First-principles data

Within r²SCAN, CoAlSi [F$\bar{4}$3m] is found to have a magnetization M of 0.00 μB/atom. Within rev-vdW-DF2, KSnBr2F [P21/m] is found to have a magnetization M of 0.00 μB/atom. Within r²SCAN, Ra$_{2}$As$_{2}$O$_{7}$ [P$\bar{1}$] is found to have a magnetization M of 0.00 μB/atom. Er$_{2}$SbSe [Pmmn] was studied in r²SCAN (remark: 4f moments left out), where its magnetization M equals 0.00 μB/atom. Within r²SCAN, LiHoW$_{2}$O$_{8}$ [P2/c] (remark: 4f moments left out) is found to have a magnetization M of 0.00 μB/atom. SrIn$_{2}$P$_{2}$ [P6$_{3}$/mmc] was studied in r²SCAN, where its magnetization M equals 0.00 μB/atom. Within r²SCAN, SrPd2Ga3 [Cmcm] is found to have a magnetization M of 0.00 μB/atom. Within HSE06, TiSnO$_{4}$ [P2$_{1}$2$_{1}$2] is found to have a magnetization M of 0.00 μB/atom. Within r2SCAN+D4, HfS3 [P21/m] is found to have a magnetization M of 0.00 μB/atom. Within r²SCAN, Hf$_{5}$TiN$_{5}$ [C2/m] is found to have a magnetization M of 0.00 μB/atom. LaNi$_{4}$Cu [Cmmm] was studied in PBEsol, where its magnetization M equals 0.00 μB/atom. Gd$_{7}$LuMo$_{12}$O$_{48}$ [Cm] was studied in r²SCAN (remark: the magnetic order is undecided), where its magnetization M equals 0.10 μB/atom. Ta$_{2}$NbRe [Fm$\bar{3}$m] was studied in r²SCAN, where its magnetization M equals 0.00 μB/atom. Within optB86b-vdW, (SF$_{6}$)(SeF$_{6}$)$_{11}$ [P$\bar{3}$] is found to have a magnetization M of 0.00 μB/atom. Within r2SCANh, inverse spinel NiFe$_{2}$O$_{4}$ [Imma] is found to have a magnetization M of 0.29 μB/atom. Measurements on NiFe2O4 (inverse spinel, Fd-3m) find a saturation moment per atom of 0.329 μB (0 K). FeB-type EuCu was studied in r2SCAN+rVV10, where its magnetization M equals 3.68 μB/atom.